Computed values

According to DFT-r2SCAN, an In atom (with a share of the trapped electrons; neighbours O at 2.17, 2.25, 2.26, 2.26 and 2.63 Å; nearest metal Ga at 2.62 Å; 1.76 Å from the defect) at an O vacancy (charge 0; the missing O was bonded to 2 In and 1 Ga; nearest metals Ga at 1.5 Å, In at 1.8 Å, In at 2.4 Å, Zn at 3.2 Å and Zn at 3.2 Å) in amorphous InGaZnO₄ quenched at 3 K/ps (remark: not checked against measurements; a learned potential made the glass; with the core hole its sign may differ) has an initial-state ΔBE(In 1s) vs. the In mean in the defect-free film of 0.49 eV and an In 1s binding energy shift without final-state effects, relative to the same atom in the absence of the defect of 0.20 eV.